First-principles data

At the r2SCAN+U level, DyMnO3 (Pnma) shows a mean atoms-in-molecules (AIM) basin volume for Dy of 12.9 Å^3, a mean atoms-in-molecules (AIM) basin volume for Mn of 7.7 Å^3 and a mean atoms-in-molecules (AIM) basin volume for O of 12.0 Å^3. At the r2SCAN+rVV10 level, NaZn(OH)3·3H2O (P-1) shows a mean atoms-in-molecules (AIM) basin volume for Na of 7.9 Å^3, a mean atoms-in-molecules (AIM) basin volume for Zn of 11.3 Å^3, a mean atoms-in-molecules (AIM) basin volume for O of 17.4 Å^3 and a mean atoms-in-molecules (AIM) basin volume for H of 2.0 Å^3. According to DFT-r2SCAN, Hf2Cu2Al (P4/mbm) has a free-carrier plasma frequency of 3.38 eV, a root-mean-square Fermi velocity of 3.86 ×10⁵ m/s, a λ × ρ0 of 17.3 ×10⁻¹⁶ Ω m², a lowest free-carrier plasma energy of 2.25 eV, a Drude plasma energy (maximum over directions) of 4.90 eV and a resistivity scaling figure of merit ρλ for the best axis of 8.35 ×10⁻¹⁶ Ω m². According to DFT-r2SCAN, PdZrF6 (P-31c) has a first-order pressure coefficient of the electronic gap of -8.3 meV/GPa, a calculated volumetric deformation potential of the energy gap of 0.26 eV, a calculated volume deformation potential of the minimum direct band gap of 0.26 eV, a relative change in magnetic moment per unit volumetric strain, (dM/M)/(dV/V) of -0.02 and a bulk modulus of 30.9 GPa. According to DFT-r2SCAN, Sc2ZnS (Cmcm) has a compression modulus of 92 GPa. According to DFT-r2SCAN, Y4Rh3Cu (P4/mmm) (remark: metallic, and in good metals electrons carry most of the heat) has a Pugh's ratio B/G of 3.11, a longitudinal speed of sound of 4.45 km s⁻¹, a transverse acoustic velocity of 2.11 km s⁻¹, a vm of 2.37 km s⁻¹, a ΘD of 260 K and a minimum lattice contribution to the thermal conductivity of 0.65 W/m-K. At the DFT-r2SCAN level, MgAg2Zn2Ga2 (C2/m) shows an interband part of Im ε(ω) at a photon energy of 0.5 eV of 99, an interband part of Im ε(ω) at a photon energy of 0.75 eV of 81, an interband part of Im ε(ω) at a photon energy of 1 eV of 58, an interband part of Im ε(ω) at a photon energy of 1.25 eV of 34, an interband part of Im ε(ω) at a photon energy of 1.5 eV of 29 and an interband part of Im ε(ω) at a photon energy of 2 eV of 17. At the r2SCAN+U level, PbMn7O12 (Im-3) shows a compression modulus of 196 GPa. At the DFT-r2SCAN level, Zr2Co3Zn (R-3m) shows an interband part of Im ε(ω) at a photon energy of 0.5 eV of 73, an interband part of Im ε(ω) at a photon energy of 0.75 eV of 49, an interband part of Im ε(ω) at a photon energy of 1 eV of 41, an interband part of Im ε(ω) at a photon energy of 1.25 eV of 38, an interband part of Im ε(ω) at a photon energy of 1.5 eV of 33 and an interband part of Im ε(ω) at a photon energy of 2 eV of 23. At the DFT-r2SCAN level, LiAcAsH (P4/nmm) shows a minimum actinium–hydrogen bond distance d_min of 2.58 Å and a minimum lithium–arsenic bond distance d_min of 2.66 Å. At the r2SCAN+U level, FeAu3O6 (C2/m) shows a mean Fe spin magnetic moment including the spin polarization it induces of 5 Bohr magnetons. At the r2SCAN+U level, TlCeIn2I6 (R3) shows a formation enthalpy of -1.0 eV per atom. According to r2SCAN+rVV10, PtRhSe4 (P2/m) has a reflectance at 450 nm of 54 %, a reflectance at 550 nm of 49 %, a reflectance at 633 nm of 48 % and a reflectance at 650 nm of 48 %. According to DFT-r2SCAN, CeW2Si2C (P4/mmm) has an unscreened Drude plasma frequency ħω_p of 2.76 eV, a minimum Drude plasma frequency over polarization directions of 2.62 eV, an energy of the lowest plasmon mode of 17.65 eV, a solar absorptance αs (opaque) of 46 %, a fraction of daylight transmitted by a 10-nm-thick film of 22 % and a hyperbolic bandwidth of 0.00 eV. According to DFT-r2SCAN, Rb2SnW3O12 (C2) has a minimum tungsten–oxygen bond distance d_min of 1.79 Å, a minimum tin–oxygen bond distance d_min of 2.04 Å and a minimum rubidium–oxygen bond distance d_min of 2.89 Å. At the DFT-r2SCAN level, Ba3Pb5 (Cmcm) shows an unscreened Drude plasma frequency ħω_p of 2.15 eV, a minimum Drude plasma frequency over polarization directions of 1.91 eV, an energy of the lowest plasmon mode of 10.02 eV, a solar absorptance αs (opaque) of 47 %, a fraction of daylight transmitted by a 10-nm-thick film of 22 % and a hyperbolic bandwidth of 0.00 eV. At the r2SCAN+rVV10 level, C11H18N6 (P-1) shows a convex hull distance ΔE_hull of 191 meV/atom, a cohesive energy (E_coh) of 4.50 eV per atom and a density of 1.42 g/cc. At the DFT-r2SCAN level, La2Ni3IrSi4 (P-4m2) shows a modulus of rigidity (G) of 74.8 GPa, an elastic modulus (E) of 190 GPa, a Poisson's ratio σ of 0.27, a density of 7.67 g/cc, a bulk modulus of 136 GPa and a universal anisotropic index of 0.60. At the DFT-r2SCAN level, Y5In3Al (P63/mcm) shows a bulk modulus of 57.8 GPa. At the DFT-HSE06 level, TlCaCo2Br8 (P-1) shows a calculated E_gap of 0.7 eV. According to r2SCAN+U, Rb2PuF5 (Pnma) has a Pu-site μ_spin magnitude (incl. SOC) of 4.24 Bohr magnetons. At the r2SCAN+U level, Li3Fe2HP4O14 (P-1) shows an effective electron mass along a direction 12° from [010] of 19 m_e and an effective electron mass at 16° to the a* axis of 30 m_e. At the DFT-HSE06 level, BaSi2TeO8 (C2/m) shows a calculated min. direct gap of 4.65 eV, a calculated electronic band gap Eg with SOC included of 4.49 eV and a calculated smallest direct gap including spin–orbit coupling (SOC) of 4.65 eV. According to DFT-r2SCAN, ordered ScIn1.5Al0.5 (Cmmm) has an unscreened Drude plasma frequency ħω_p of 4.27 eV, a minimum Drude plasma frequency over polarization directions of 3.72 eV, an energy of the lowest plasmon mode of 12.95 eV, a negative of the ratio of the real to the imaginary part of the permittivity at 633 nm of 0.10, a solar absorptance αs (opaque) of 39 % and a fraction of daylight transmitted by a 10-nm-thick film of 19 %.